DFT results

| Formula | Space group | Case | Theory | Remark | Substitution energy [eV] |
|---|---|---|---|---|---|
| trigonal GaIn2SbAs2 | P3m1 | Ga-site Al (Al_Ga), 1 in every 4 substituted | PET-MAD-S 1.6 (machine-learned potential) | - | -0.09 |
| hexagonal Al5Co2 | P6_3/mmc | Al-site Zn (Zn_Al) (next to 10 Al and 3 Co), 1 in every 20 substituted | SCAN | doubtful: it includes the strain energy of another functional's geometry | 0.55 |
| TaNbC | C2/m | F substituting for C, under +1.5% of biaxial strain in the (11-20) plane, 1 in 8 | GGA-PBE | doubtful | 1.01 |
| hexagonal WSeTe | P6_3mc | Se-site As (As_Se), 1 in every 8 substituted | PBE+D3(BJ) | - | 1.28 |